First-principles data

compound, case, method, remark, result
Ru(cyclo[C(CH(CH3)2)CHCHC(CH2)CHCH])(chd) adsorbed on Ru(0001), "chd: 1,3-cyclohexadiene", optB88-vdW//rev-vdW-DF2, the same calculation in rev-vdW-DF2 missed its lab check, "formation energy (against Ru(s), CH4(g) and H2(g)) 12.01 eV"
interstitial F in amorphous In-Ga oxide (In:Ga = 3:1), "at a site where it rests at charge -1 as a fluoride ion, with F bonded to In at 2.05 Å, In at 2.18 Å, Fermi level at the conduction band minimum, against ½F2", HISS, a learned potential made the glass; not checked against measurements; one site in one model, formation energy (charge -1) -3.69 eV
CH3N* on Si-terminated Mo5Si3(110), -, r2SCAN+rVV10//rev-vdW-DF2, the same calculation in rev-vdW-DF2 missed its lab check, "formation energy (against CH4(g), NH3(g) and H2(g)) -0.10 eV"
one N atom replacing one O atom in amorphous In-Ga-Zn oxide (In:Ga:Zn atomic ratio 1:1:4), "O site with Zn nearest neighbors at 1.99, 2.03, 2.04 and 2.09 Å before doping, EC − EF = 0, energies referred to ½N2 and ½O2", DD-PBE0, "a learned potential made the glass; not checked against measurements, and a related check on crystals missed; one site in one model", formation energy (charge +1) 6.00 eV; formation energy (charge -1) 3.22 eV
Ni(CH3CH(CH2)CH3)Cl adsorbed on Al/Ni-terminated NiAl(110), -, r2SCAN+rVV10//rev-vdW-DF2, the same calculation in rev-vdW-DF2 missed its lab check, "formation energy (against Ni(s), CH4(g), HCl(g) and H2(g)) 1.85 eV"
a-In-Ga-Zn-O (In:Ga:Zn = 4:2:3) containing an Cl_i defect, "at a site where it rests at charge -1 as a chloride ion, with Cl bonded to Zn at 2.56 Å, In at 2.60 Å, Zn at 2.82 Å, In at 2.98 Å, Fermi level at the conduction band minimum, against ½Cl2", HSE06 hybrid DFT, a learned potential made the glass; not checked against measurements; one site in one model; includes a lasting rearrangement of the glass, formation energy (charge -1) -0.20 eV
N on O's site in amorphous In-Zn oxide (In:Zn = 5:1), "at an O site originally bonded to In at 2.09 Å, In at 2.10 Å, In at 2.16 Å, Fermi level at the conduction band minimum, against ½N2 and ½O2", HISS, "a learned potential made the glass; not checked against measurements, and a related check on crystals missed; one site in one model; may include the glass's own relaxation", formation energy (charge +1) 5.24 eV; formation energy (charge -1) 4.18 eV
CH3CHCH/Mo(321), -, RPBE//rev-vdW-DF2, "the same calculation in rev-vdW-DF2 missed its lab check; some starts fell apart, so it may be short-lived", formation energy (against CH4(g) and H2(g)) 2.72 eV